A (110)-oriented film of Cu4 Ru1 Y5 (~7 Å thick) was studied in optPBE-vdW, where its work function φ equals 3.55 eV.

L12 NbRu3(311) surface (5.8 Å thick) was studied in DFT-r2SCAN, where its work function φ equals 4.27 eV.

Bi3 Sb1 Sc4(110) surface (No. 13) (10.6 Å thick) was studied in r²SCAN+SOC, where its work function φ equals 4.15 eV.

Bi2 Co1 Ti4(101) surface (No. 140) (10.9 Å thick) was studied in HSEsol, where its work function φ equals 3.83 eV.

The (10-10) surface of Zr2Ge (P-62m) (6.4 Å film) was studied in DFT-r2SCAN, where its work function φ equals 3.77 eV.

Within HLE17, Pd1 Se1 Te1(010) surface (No. 11) (7.8 Å thick) is found to have a work function φ of 5.83 eV.

Within DFT-r2SCAN, the (110) surface of Mg5In4Al (P4/mmm) (4.5 Å film) is found to have a work function φ of 3.79 eV.

Ca1 Mg3 Zn1(010) surface (No. 11) (6.4 Å thick) was studied in DFT-HSE06, where its work function φ equals 3.28 eV.

Within vdW-DF-cx, Bi1 In1(010) surface (No. 59) (8.5 Å thick) (remark: doubtful) is found to have a work function φ of 4.46 eV.

Within DFT-r2SCAN, the (11-20) surface of Fe3Ga2 (R-3m) (6.1 Å film) is found to have a work function φ of 4.66 eV.

Ba1 Pt1 Ti1(101) surface (No. 129) (11.6 Å thick) was studied in MS-PBEl, where its work function φ equals 2.96 eV.

The (010) surface of RuIr2Co (Cm) (6.7 Å film) was studied in DFT-PBEsol, where its work function φ equals 4.77 eV.

Within HSE06+D3(BJ), a freestanding sheet of Ir1 Ni3 Se8 (No. 164) (1-layer-thick film) is found to have a work function φ of 5.67 eV.

Within r²SCAN+SOC, Bi4 S1 Y5(110) surface (No. 87) (20.4 Å thick) is found to have a work function φ of 3.73 eV.

Within DFT-HSE06, Al4 Ru5 Ti1(110) surface (No. 123) (4.2 Å thick) is found to have a work function φ of 4.64 eV.

Cu1 Ga1 La1 Ni1(11-20) surface (No. 160) (4.2 Å thick) was studied in MS-B86bl, where its work function φ equals 3.59 eV.

Within optB88-vdW, the (110) surface of ScHfZnIn (P4mm) (4.5 Å film) is found to have a work function φ of 3.29 eV.

A (11-20)-oriented film of Bi1 Hf1 Sb1 Zr1 (about 10 Å thick, with arsenic in place of the outermost bismuth) was studied in DFT-PBEsol, where its work function φ equals 4.01 eV.

Within DFT-PBEsol, the (100) surface of SrIrPdGa2 (P4/nmm) (4.3 Å film) is found to have a work function φ of 3.01 eV.

Within WC, Mo2 Ru1 Ti2(110) surface (No. 139) (6.5 Å thick) is found to have a work function φ of 4.17 eV.

A sheet of Ti2STe3 (Pm) (2 layers) was studied in rMS-RPBEl (remark: doubtful), where its work function φ equals 4.80 eV.

A sheet of W2ReS4Se2 (Cm) (2 layers) was studied in DFT-r2SCAN (remark: doubtful), where its work function φ equals 4.17 eV.

Within HSEsol, the (110) surface of TiPt2Zn2 (C2/m) (9.8 Å film) is found to have a work function φ of 4.95 eV.

Within DFT-r2SCAN, a (010)-oriented film of Ni5 Ti1 (~10 Å thick) is found to have a work function φ of 4.57 eV.

Within DFT-r2SCAN, Al4 Cu1 Ir5(110) surface (No. 123) (8.4 Å thick) is found to have a work function φ of 5.12 eV.

Within DFT-r2SCAN, C3 Si2 W1(100) surface (No. 44) (6.1 Å thick) is found to have a work function φ of 4.70 eV.

B2 CaPd(110) surface (9.8 Å thick) was studied in DFT-r2SCAN, where its work function φ equals 3.05 eV.

Within DFT-r2SCAN, Pt4 Rh5(001) surface (No. 139) (5.8 Å thick) is found to have a work function φ of 5.31 eV.

As1 Bi1 Rh2(100) surface (No. 14) (7.6 Å thick) was studied in DFT-PBEsol, where its work function φ equals 4.35 eV.

Within DFT-r2SCAN, Al2 Sn2 Sr3(100) surface (No. 71) (6.7 Å thick) is found to have a work function φ of 3.16 eV.

Within HSE12s+SOC, a (110)-oriented film of Al5 Rh1 Ru4 (around 9 Å thick, {310} surface in the parent cubic setting, substitutional In on the outermost Al sites) is found to have a work function φ of 3.99 eV.

Within OFR2, a (100) film of VRh2 (about 10 Å thick) is found to have a work function φ of 4.41 eV.